DFT results

O on the P site (O_P) (6-fold site) in MgFe6P4 (space group P-6m2, hexagonal) (1 out of 12) was studied in vdW-DF-C09 (remark: doubtful: the result may owe much to the strain of another method's geometry), where its spin polarization P close to the Fermi level equals -38.05 %. Within DFT-PBEsol, Co4CuGa5(110) (space group P4/mmm, tetragonal) (8.0 Å thick layer) (remark: doubtful) is found to have a spin polarization P close to the Fermi level of -4.89 %. A neutral Ba monovacancy (V_Ba) (site 2 of 3) in Ba3Mn2CoO9 (space group R3m, rhombohedral) (30-atom supercell) was studied in vdW-DF-C09 (remark: doubtful: the smearing may have much effect on the result), where its spin polarization P close to the Fermi level equals -26.52 % and its net spin magnetization integrated over the cell equals 3.005 Bohr magnetons. Within DFT-HSE06, GdTe2 (space group P4/nmm) is found to have a spin polarization P close to the Fermi level of 13.09 % and a largest single-site spin moment (m_max) of 7.090 Bohr magnetons. N on the S site (N_S) (next to 1 Cu and 3 Ti) in Cu2Ti3CrS8 (space group R-3m, rhombohedral) (1 out of 16) was studied in DFT (LDA) (remark: not the ground state; doubtful), where its spin polarization P close to the Fermi level equals -4.54 % and its net spin magnetization integrated over the cell equals 5.452 Bohr magnetons. Within DFT-PBEsol, MoBiO4 (space group Pnc2, orthorhombic) is found to have a spin polarization P close to the Fermi level of 38.84 % and a largest single-site spin moment (m_max) of 0.504 Bohr magnetons. A neutral Ta monovacancy (V_Ta) in a sheet of Ta2MoS5Se (36-atom supercell) was studied in DFT-r2SCAN, where its spin polarization P close to the Fermi level equals -10.83 %, its net spin magnetization integrated over the cell equals 2.942 Bohr magnetons and its largest single-site spin moment (m_max) equals 0.767 Bohr magnetons. Within DFT-r2SCAN, Co8Cu(001) (space group I4/mmm, tetragonal) (5.2 Å thick layer) (remark: doubtful) is found to have a spin polarization P close to the Fermi level of -55.44 %. Within mBEEF, diiron trioxide (space group R-3c, rhombohedral) is found to have a spin polarization P close to the Fermi level of -29.37 % and a largest single-site spin moment (m_max) of 3.056 Bohr magnetons. Experiment gives it an ordered moment of 5 μB (α, corundum, for Fe, approximate, neutron diffraction). Within DFT-r2SCAN, the (110) surface of MnCu2Ga (space group Fm-3m) (8.3 Å film) (remark: doubtful) is found to have a spin polarization P close to the Fermi level of -19.73 %. Within HISS, Cr on the Mo site (Cr_Mo) (15-fold site) in Mo4Ni3 (space group Cmmm, orthorhombic) (1 out of 16) is found to have a spin polarization P close to the Fermi level of 29.48 %, a net spin magnetization integrated over the cell of 13.02 Bohr magnetons and a largest single-site spin moment (m_max) of 3.536 Bohr magnetons. Within HISS, Ni substituting for Pd (site 1 of 7) in Pd13Au3 (space group Amm2) (1 in 26) (remark: doubtful) is found to have a spin polarization P close to the Fermi level of -62.06 % and a net spin magnetization integrated over the cell of 10.51 Bohr magnetons. Within DFT-PBEsol, a slab model of the (001) surface of Ti2Co (film thickness ~10 Å, {100}-oriented with respect to the parent cubic axes, Nb in place of the outermost Ti) is found to have a spin polarization P close to the Fermi level of -19.80 %. TaNbMoMn(110) (space group P4mm, tetragonal) (6.6 Å thick layer) was studied in HISS (remark: doubtful), where its spin polarization P close to the Fermi level equals -22.19 %. GdCu2Si2(100) (space group I4/mmm, tetragonal) (5.9 Å thick layer) was studied in DFT-PBEsol, where its spin polarization P close to the Fermi level equals -16.04 % and its largest single-site spin moment (m_max) equals 6.821 Bohr magnetons. Mn2CoSn(110) (space group F-43m, cubic) (6.3 Å thick layer) was studied in DFT (LDA) (remark: doubtful), where its spin polarization P close to the Fermi level equals -18.14 %.